Relaxed structures from a DFT study of the gas-phase abstraction Pt(CH3)3Cp + O → Pt(CH2)(CH3)2Cp + OH

They can include metastable forms and fragments. Learned potentials proposed many of the starting structures.

The products' complex (8 C, 14 H, 1 O and 1 Pt atoms, triplet), relaxed in ωB97X-D3(BJ):
24
pbc="F F F"
Pt 0.112 0.188 -0.058
C 1.117 0.542 1.611
H 0.584 0.996 2.458
H 2.209 0.643 1.617
H 0.801 -1.403 2.173
C 1.131 1.781 -0.863
H 2.181 1.808 -0.545
H 1.095 1.695 -1.959
H 0.642 2.716 -0.552
C 1.733 -0.903 -0.693
H 1.633 -1.932 -0.32
H 2.678 -0.482 -0.323
H 1.756 -0.908 -1.793
C -1.544 -0.718 -1.391
H -1.334 -1.15 -2.368
C -1.552 -1.423 -0.136
H -1.334 -2.48 0.015
C -1.903 -0.497 0.881
H -1.974 -0.727 1.944
C -2.105 0.787 0.278
H -2.409 1.699 0.788
C -1.9 0.633 -1.13
H -1.974 1.426 -1.874
O 0.359 -2.291 2.239

The reactants' complex (8 C, 14 H, 1 O and 1 Pt atoms, triplet), relaxed in ωB97X-D3(BJ):
24
pbc="F F F"
Pt 0.117 0.023 0.001
C 1.183 0.463 1.699
H 2.108 1.009 1.468
H 1.443 -0.473 2.216
H 0.565 1.08 2.368
C 1.117 1.486 -1.036
H 1.967 1.878 -0.461
H 1.487 1.082 -1.99
H 0.417 2.309 -1.23
C 1.775 -1.096 -0.445
H 1.764 -2.01 0.169
H 2.704 -0.546 -0.248
H 1.744 -1.37 -1.51
C -1.362 -1.564 -0.862
H -0.989 -2.407 -1.443
C -1.519 -1.536 0.562
H -1.331 -2.36 1.247
C -2.019 -0.245 0.91
H -2.242 0.108 1.915
C -2.152 0.524 -0.282
H -2.543 1.538 -0.352
C -1.731 -0.298 -1.383
H -1.726 -0.009 -2.433
O -0.778 2.416 1.118
